Calculated properties

| crystal | system | functional | remark | ΔEB(O 1s, initial state) with respect to the pristine-film O average [eV] | initial-state O 1s core-level binding energy shift relative to the same atom in the defect-free structure [eV] |
|---|---|---|---|---|---|
| InGaZnO4 in the amorphous state | O atom (bonded to 1 In, 1 Ga and 1 Zn; to 1 In, 1 Ga and 2 Zn without the defect; 3.12 Å from the defect) at an O vacancy holding one H (charge +1; as H on metal; the missing O was bonded to 2 In and 1 Zn; nearest metals In at 2.1 Å, In at 2.1 Å, Zn at 2.3 Å, Ga at 2.9 Å and Zn at 3.1 Å) | r2SCAN | not checked against measurements; a learned potential made the glass; the structure isn't a minimum in HSE06; without the cell's charged background, about 0.2 eV higher per unit of positive charge; with the core hole its sign may differ | -0.14 | -0.12 |